CuP₄Se₄I in Cmce by r2SCAN+rVV10 → E_f -0.16 eV/atom